## cubic trimolybdenum silicide (Mo3Si) (space group Pm-3n, #223), interstitial F diffusion, in 1 bar HF + 1 bar H2, dilute limit assumed, compound phases excluded
RPBE + harmonic transition-state theory on rescaled r²SCAN geometries and vibrations results
remark: not checked against measurements
log10 permeability in atoms/(m·s) at 100 °C: -53.9
log10 permeability in atoms/(m·s) at 400 °C: -22.0
log10 permeability in atoms/(m·s) at 800 °C: -7.2

## the aqueous cleavage of the Si-H bond of Si(GeH3)F2-H (a cluster model of SiGe) by HF, 3 further explicit waters, etchant at 1 mol/L, associative path
LC-ωPBE-D3(BJ)/SMD//B3LYP-D4 results
remark: this method missed its lab check
G(reactant complex) − G(separated reactants) at 25 °C: 29.7 kJ mol⁻¹
relative Gibbs energy of the intermediate adduct (25 °C, separated reactants taken as zero): 15.6 kJ mol⁻¹
G_rel of the second TS (Si–H bond rupture with H transfer, 25 °C, zero at the isolated reactants): 60.6 kJ mol⁻¹
Gibbs free energy of the product complex relative to the separated reactants at 25 °C: -68.1 kJ mol⁻¹

## perovskite-type SrTiO3, zero-stress R3c structure, apc ≤ bpc ≤ cpc, single domain, fixed strain, T = 0 K
DFT-PBEsol results
remark: the same calculation in r2SCAN+rVV10 missed its lab check; a very soft mode makes the permittivity uncertain along one axis; functionals disagree on whether it's polar; the soft mode is very sensitive to the pseudopotentials; the cell is polar, so this may be a frozen ferroelectric's response; its symmetry isn't settled; omits the quantum motion that keeps real SrTiO3 non-polar
directionally averaged static relative permittivity εr: 321
static κ along the a axis: 317
static dielectric constant along b: 317
c-axis static dielectric constant: 329

## HfO2:(Sc,Nb) in the polar Pca2₁ phase, on 12.5% and 12.5% of cation sites respectively, no applied stress, one SQS realization with cell contents Hf24Sc4Nb4O64
r²SCAN+rVV10 results
Q_Bader(Sc), mean: 2.13 e
Q_Bader(Hf), mean: 2.73 e
Q_Bader(Nb), mean: 2.88 e
Q_Bader(O), mean: -1.34 e

## an O vacancy in amorphous In-Ga-Zn oxide (In:Ga:Zn = 3:1:2), 168-atom sample no. 6, Fermi level at the conduction band minimum, against ½O2
DD-PBE0 results
remark: a learned potential made the glass; not checked against measurements; corrected for the glass's own relaxation
E_f at the most stable site (q = 0): 2.41 eV

## rutile phase of TiO2, (100) film strained 50% of the way to the lattice of RuO2, space group Pnn2, the ideal rutile cell's axes
r²SCAN+rVV10 results
remark: this method missed its lab check; functionals disagree on how polar it is; the cell is polar, so this may be a frozen ferroelectric's response; r2SCAN+rVV10 missed a lab check of how strain shifts anatase's soft mode; undoped rutile TiO2 comes out much too soft
soft-mode frequency ωs in the a direction: 110 cm-1
soft-mode wavenumber along b: 115 cm-1
soft TO mode frequency for E ∥ c: 106 cm-1
relative weight of the soft mode in the phonon part of the permittivity (E ∥ a): 0.99
fraction of the b-axis ionic permittivity due to the soft mode: 0.98
relative weight of the soft mode in the phonon part of the permittivity (E ∥ c): 1

## CH3CH2CH2* → CH3CHCH2* + H* on Ir(111)
r²SCAN+rVV10//rev-vdW-DF2 results
remark: not checked against measurements
reaction energy at infinite separation of the adsorbed species: -0.43 eV

## ZB gallium(III) arsenide, V_As, charge +2, spin 1/2, about C3v symmetry, nucleus: As with 4 Ga at 2.45 to 2.46 Å, 6.02 Å from the atom with the most spin, mean of 3 alike
PBEsol on HSE06 geometries results
remark: this charge is never the stable one; rough, as it's sensitive to the k-mesh
⁷⁵As nuclear quadrupole coupling constant: 14.6 MHz

## one Ag atom on suspended single-layer 1H-WS2 with a pair of neighbouring V_S in the upper face
r²SCAN+rVV10 results
remark: this method missed its lab check
Eb at the lowest-energy site, relative to the free atom (positive = bound): 2.45 eV
energy at the penetration transition state, referenced to the free atom: 3.58 eV
E_f at the lowest-energy site (μ_Ag = bulk Ag): 0.72 eV
transition-state energy for passing through the sheet, relative to bulk Ag: 6.75 eV
energy change from an adatom on the pristine sheet to the most stable site: -1.74 eV
energy of the penetration transition state referenced to the adatom on the pristine sheet: 4.29 eV

## non-crystalline In-Ga oxide of metal composition In:Ga = 1:5, O atom (bonded to 1 In and 2 Ga; to 1 In and 3 Ga without the defect; 2.78 Å from the defect) at an O vacancy (charge 0; the missing O was bonded to 2 In and 2 Ga; nearest metals In at 2.0 Å, In at 2.0 Å, Ga at 2.1 Å, Ga at 2.5 Å and Ga at 3.1 Å)
LAK on r²SCAN geometries results
remark: such values missed their lab check; a learned potential made the glass
¹⁷O quadrupole coupling C_Q (eQV_zz/h): 3.83 MHz

## Σ3 (111) symmetric tilt grain boundary about the [1-10] axis in CsCl-type RuAl, with Cl substituting for Al, 1.62 solutes per nm² of boundary
DFT-PBEsol results
remark: not checked against measurements
E_seg (best site, relative to the matching site in bulk RuAl, negative if bound): -0.96 eV

## amorphous In-Ga-Zn oxide (In:Ga:Zn = 4:1:1), O atom (bonded to 3 In and 1 Ga; 2.97 Å from the defect) at an O vacancy holding two H (charge +2; as one H on metal and a hydroxyl; the missing O was bonded to 2 In, 1 Ga and 1 Zn; nearest metals In at 1.6 Å, Ga at 2.4 Å, In at 2.5 Å, Zn at 2.8 Å and In at 3.7 Å)
HSE06 on r²SCAN geometries results
remark: such values missed their lab check; a learned potential made the glass
¹⁷O quadrupole coupling C_Q (eQV_zz/h): 3.68 MHz

## 4H-SiC (space group P63mc), P on Si's site next to a vacancy of Si, 4H polytype, charge 0, spin 3/2, on the hexagonal site of Si and the quasi-cubic site of Si, about Cs symmetry, nucleus: Si with 4 C at 1.83 to 1.91 Å, 1.83 Å from the atom with the most spin
DD-PBE0 on HSE06 geometries results
remark: the isotropic part lacks core polarization
isotropic part of the ²⁹Si hyperfine tensor: 9.21 MHz
b(²⁹Si) (A∥ = a + 2b): -0.21 MHz

## wurtzite Ga0.75Sc0.25N with compensating vacancies on 2.08% of the cation sites and compensating vacancies on 2.08% of the N sites, stress-free, one quasi-random Ga35Sc12N47 cell, uniform polarization reversal through the layered hexagonal structure
HSE06 on r²SCAN+rVV10 geometries results
remark: not checked against measurements
energy barrier for polarization reversal: 256.1 meV per formula unit

## reaction Si2H6(a) → SiH3SiH2(a) + H(a) on RhSi(011) in the MnP structure with Si termination (axes b < a < c)
r²SCAN+rVV10//rev-vdW-DF2 results
remark: the same calculation in rev-vdW-DF2 missed its lab check; no saddle, as the path falls straight to the products
ΔE_max of the proposed path vs. adsorbed reactant: 0.12 eV
maximum energy along the proposed reaction path, relative to the gas-phase reactant: -0.93 eV

## bare Mo(110) surface, ordered monolayer of the phosphonic acid C10H6F17O3P (R-PO(OH)2 → RPO3* + H2, R = 1H,1H,2H,2H-perfluorodecyl)
BEEF-vdW on rev-vdW-DF2 geometries results
remark: not checked against measurements; a small difference, which magnifies errors
incremental reaction energy per added molecule (2.38 → 2.86 nm⁻², negative if exothermic): -3.7 eV
incremental reaction energy per added molecule (2.86 → 3.58 nm⁻², negative if exothermic): -4.2 eV